Computed values

Task: estimate the RPBE at r²SCAN's lattice result for Y on Zr's site next to interstitial H in HfZrO4 in Pc (polar orthorhombic phase, Hf and Zr in alternate (001) planes, charge -2, C1 symmetry, local vibrational mode: the highest of 3).
Answer: harmonic frequency calculated in the 96-atom host supercell with one k-point 1456 1/cm